| compound | space group | functional | calculated direct band gap [eV] |
|---|---|---|---|
| Mg₄TeS₃ | P6̄m2 | HSE06 | 1.76 |